Compound; Space group; Theory; Result
monoclinic CaAl2Br8; C2/m, No. 12; r²SCAN+rVV10; "mean Bader charge (Ca) 1.57 e; mean Bader charge (Al) 2.36 e; mean Bader charge (Br) -0.79 e"
Ca2Ag3Au4; Fmmm; r2SCAN; "mean Bader charge (Ca) 1.45 e; mean Bader charge (Ag) -0.15 e; mean Bader charge (Au) -0.61 e"
monoclinic Rb2HfO2(OH)2; C2/m, No. 12; r2SCAN; "mean Bader charge (Rb) 0.85 e; mean Bader charge (Hf) 2.66 e; mean Bader charge (O) -1.37 e; mean Bader charge (H) 0.55 e"
tetragonal CoPd4Cu; P4/mmm, No. 123; r2SCAN; "mean Bader charge (Co) 0.50 e; mean Bader charge (Pd) -0.19 e; mean Bader charge (Cu) 0.26 e"
orthorhombic LaPt10Bi; Pmmm, No. 47; r2SCAN; "mean Bader charge (La) 1.81 e; mean Bader charge (Pt) -0.29 e; mean Bader charge (Bi) 1.13 e"
triclinic MgPd2Au3; P-1, No. 2; r2SCAN; "mean Bader charge (Mg) 1.63 e; mean Bader charge (Pd) -0.29 e; mean Bader charge (Au) -0.35 e"
tetragonal Ni4PtCu15; P4/mmm, No. 123; r2SCAN; "mean Bader charge (Ni) -0.07 e; mean Bader charge (Pt) -0.69 e; mean Bader charge (Cu) 0.07 e"
vacancy-ordered double perovskite Rb2PtBr6; Fm-3m; r²SCAN+rVV10; "mean Bader charge (Rb) 0.86 e; mean Bader charge (Pt) 0.66 e; mean Bader charge (Br) -0.40 e"
monoclinic AgTa4Se6S2; C2/m, No. 12; r²SCAN+rVV10; "mean Bader charge (Ag) 0.45 e; mean Bader charge (Ta) 1.64 e; mean Bader charge (Se) -0.85 e; mean Bader charge (S) -0.97 e"
trigonal LaMg2P2; P-3m1, No. 164; r2SCAN; "mean Bader charge (La) 1.52 e; mean Bader charge (Mg) 1.60 e; mean Bader charge (P) -2.36 e"
orthorhombic Mg3RhIn2; Cmmm, No. 65; r2SCAN; "mean Bader charge (Mg) 1.52 e; mean Bader charge (Rh) -2.48 e; mean Bader charge (In) -1.04 e"
monoclinic Bi2(SeO3)3; P2_1/c, No. 14; r2SCAN; "mean Bader charge (Bi) 2.09 e; mean Bader charge (Se) 2.06 e; mean Bader charge (O) -1.15 e"
tetragonal La2ZnAs4; I-4m2, No. 119; r2SCAN; "mean Bader charge (La) 1.63 e; mean Bader charge (Zn) 0.40 e; mean Bader charge (As) -0.91 e"
Cs2SiTe2S; C2/m; r²SCAN+rVV10; "mean Bader charge (Cs) 0.79 e; mean Bader charge (Si) 1.69 e; mean Bader charge (Te) -0.93 e; mean Bader charge (S) -1.42 e"
tetragonal TiVSi2As2; P4mm, No. 99; r2SCAN; "mean Bader charge (Ti) 1.38 e; mean Bader charge (V) 1.06 e; mean Bader charge (Si) -0.45 e; mean Bader charge (As) -0.77 e"
Sc2Ni15Cu2; R-3m; r2SCAN; "mean Bader charge (Sc) 1.70 e; mean Bader charge (Ni) -0.23 e; mean Bader charge (Cu) 0.03 e"